Computed values

r²SCAN run on amorphous InGaZnO4 generated with a cooling rate of 3 K/ps, O atom (neighbours Ga at 1.86 Å (which has 3 O), Zn at 1.93 Å (4 O), In at 2.15 Å (5 O); 2.1 Å from the defect) at an O vacancy (charge 0; the missing O was bonded to 3 Ga; nearest metals Ga at 1.7 Å, Ga at 1.9 Å, Ga at 2.4 Å, Ga at 2.8 Å and Zn at 3.3 Å) (remark: not checked against measurements; a learned potential made the glass; with the core hole its sign may differ) finished: initial-state chemical shift of the O 1s binding energy from its mean in the defect-free film = -0.24 eV, change in the atom's initial-state O 1s binding energy on introducing the defect = -0.42 eV
r²SCAN run on amorphous indium gallium oxide with an atomic In:Ga ratio of 3:1, O atom (bonded to 3 In; to 3 In and 1 Ga without the defect; 3.85 Å from the defect) at interstitial H (charge -1; as H on metal; nearest metals In at 1.9 Å, In at 2.0 Å, In at 3.2 Å, In at 3.4 Å and In at 3.5 Å) (remark: not checked against measurements; a learned potential made the glass; usually not the lowest form at this charge; without the cell's charged background, about 0.2 eV higher per unit of positive charge; with the core hole its sign may differ) finished: initial-state chemical shift of the O 1s binding energy from its mean in the defect-free film = -0.41 eV, change in the atom's initial-state O 1s binding energy on introducing the defect = -0.61 eV